Computed values

formula	case	theory	remark	bond length F-Mo [Å]	hydrogen-bond length from H to its acceptor (accepted from O) [Å]	height above the adsorbate-free surface's top heavy atom [Å]
hydroxylated wurtzite ZnO(0001) (5.6 bridging OH/nm²)	F atom (bonded to Mo; accepting an H bond from O; one of 5 alike) of intact adsorbed MoF6, adsorbate coverage of 0.92 per nm²	r²SCAN+rVV10	the slab has an unscreened polarization field; partly dissociated, with a bond stretched by over 18%; a bond of the surface opens	1.93	1.69	2.4